Calculated properties

formula & symmetry & case & functional & remark & result \\
\hline
GaAs (F-43m) with Hf on 3.12% of the Ga sites (6.9×10²⁰ cm⁻³) & - & periodic array of neutral dopants, at the undoped r2SCAN lattice, no spin-orbit coupling & TASK on r2SCAN geometries & not checked against measurements & calculated ε̄_d(maj) − E$_V$ of the in-gap Hf d level, majority spin 1.64 eV; calculated minimum energy of the spin-majority Hf d level in the band gap, measured from the valence band maximum 1.54 eV; calculated upper band edge of the in-gap Hf d level (majority spin) above the VB edge 1.77 eV; fractional occupation of the majority-spin Hf d level within the gap 50 %; PDOS weight on Hf of the majority-spin Hf-d in-gap state 64 % \\
self-standing CeO$_2$(111) film of 5 cationic layers derived from the bulk Fm-3m fluorite structure & - & 3 substitutional (NH)_O per 51 Å² of each surface & r2SCAN+rVV10 & not checked against measurements & bulk-referenced out-of-plane strain between cation planes 1 and 2 (labeled from the surface, two-face average) -0.3 %; bulk-referenced out-of-plane strain between cation planes 2 and 3 (labeled from the surface, two-face average) 0.0 % \\
loss of one Cl atom from adsorbed RuCl2(CO)3 to the Ru(0001) surface, leaving RuCl(CO)3* and Cl*, at a hydrogen precoverage of 9.8 atoms per nm² & - & cell cross-section 1.02 nm^2 & optB88-vdW//rev-vdW-DF2 & the same calculation in rev-vdW-DF2 missed its lab check on clean surfaces' barriers & intrinsic activation energy of the surface step, from the adsorbed reactant 0.09 eV; apparent activation energy relative to the gas-phase reactant -3.47 eV; transition-state energy relative to that on the clean surface, both referenced to the gas phase 1.24 eV \\
cleavage of the Si(OH)F-Si back bond (the Si-Si bond) by aqueous OH⁻ and N(CH$_3$)$_4$⁺ on an edge of a ten-atom Si cluster capped with H, representing a Si(100) face & - & 1 M pre-complexed etchant, +3 explicit H2O, associative route & ωB97M-V/SMD//B3LYP-D4 & this method missed its lab check & largest free energy barrier at 25 °C measured from the reactants or any preceding minimum 55.9 kJ mol⁻¹; log10 of the reaction rate per bond in 1/s from the Eyring equation at 25 °C with the preassociated etchant complex at 1 M 3.0 \\
AlN in the flat-layer P6_3/mmc-type hexagonal structure (planarity imposed), 33.3% of cation sites occupied by Y & - & epitaxially strained to the (0001) plane of the wurtzite phase at -1% biaxial strain, single Al$_{32}$Y$_{16}$N$_{48}$ SQS & HSE06 on r2SCAN+rVV10 geometries & not checked against measurements & E$_{VBM}$ − E$_{VBM}$(wurtzite film), aligned at the anions 0.61 eV; E$_{CBM}$ − E$_{CBM}$(wurtzite film), aligned at the anions -0.36 eV \\
ferroelectric Pca2_1 Hf$_{0.5}$Zr$_{0.5}$O$_2$(001) film sandwiched between Ti-terminated TiN(111) electrodes under short-circuit conditions & - & 8 cation planes thick, ordered alloy, rock-salt TiN strained to fit the film, abrupt single-domain model, polarization counted from cubic fluorite, with W in place of all the outermost cations and 1 O added for each outermost cation at its top interface, polarized toward the top interface & PBEsol on r2SCAN+rVV10 geometries & not checked against measurements; sensitive to spin; the reference film became distorted at an interface & change in conduction band offset at the top electrode relative to the stoichiometric interface 1.72 eV \\
Si$_2$Ta & P6$_2$22 & free-standing 1.13 nm thick (10-11) film, 29 atomic planes thick, silicon outermost on each side, initially 0.67 Å from the silicon plane beneath & RPBE on rescaled r2SCAN geometries & this method missed its lab check on elements' work functions & work function Φ 4.99 eV \\
cubic BAs & F-43m & Be on B's site, charge -1, atom: As with 3 B at 2.06 Å and 1 Be at 2.13 Å, 2.1 Å from the defect & HSE06 ΔSCF on r2SCAN geometries & such values missed their lab check; one k-point can split like atoms by about 0.3 eV & As 3d XPS chemical shift relative to the defect-free host -1.05 eV \\
amorphous 1:3:2 indium-gallium-zinc oxide & - & In atom (bonded to 5 O and 1 H; to 5 O without the defect; 1.89 Å from the defect) at interstitial H (charge -1; as H on metal; nearest metals In at 1.9 Å, Ga at 1.9 Å, Zn at 2.0 Å, Ga at 3.1 Å and Ga at 3.3 Å) & HSE06 on r2SCAN geometries & such values missed their lab check, which had only other elements; a learned potential made the glass; usually not the lowest form at this charge & ¹¹⁵In NQCC (C_Q) 163 MHz \\
amorphous 2:1:2 indium-gallium-zinc oxide & - & O atom (bonded to 2 In, 1 Ga and 1 Zn; 2.82 Å from the defect) at an O vacancy (charge 0; the missing O was bonded to 2 In, 1 Ga and 1 Zn; nearest metals Zn at 1.5 Å, Ga at 1.6 Å, In at 2.7 Å, In at 2.7 Å and Zn at 3.2 Å) & HSE06 on r2SCAN geometries & such values missed their lab check; a learned potential made the glass & electric quadrupole coupling constant C_Q of the O-17 nucleus -2.51 MHz \\
3C-CSi & - & Au at the C position (Au$_\text{C}$), defect charge +1, concentration 1e20 cm⁻³, carrier-phonon scattering not included & HSE06 (partly with r2SCAN force constants) + T-matrix and Boltzmann transport & the same calculation in r2SCAN missed its lab check on dopants that give free carriers; rough, as its electronic state depends on the k-points; the force constants are rough & mean phonon-defect scattering rate at 2 THz (mass perturbation only) 4.8 ns⁻¹; mean phonon-defect scattering rate at 3 THz (mass perturbation only) 68 ns⁻¹; mean phonon-defect scattering rate at 4 THz (mass perturbation only) 860 ns⁻¹; mean phonon-defect scattering rate at 6 THz (mass perturbation only) 130 ns⁻¹; mean phonon-defect scattering rate at 8 THz (mass perturbation only) 66 ns⁻¹; mean phonon-defect scattering rate at 12 THz (mass perturbation only) 78 ns⁻¹ \\
HfZrO4 & Pc & F on O's site next to interstitial H, on the O site with 1 Hf + 2 Zr neighbours at a mean 2.11 Å, net spin 0 μB at charge 0 and 1 μB at charge -1 & HISS & one charge is never the lowest (negative U); such values missed their lab check & vertical defect-to-conduction-band transition energy, initial charge -1 1.67 eV \\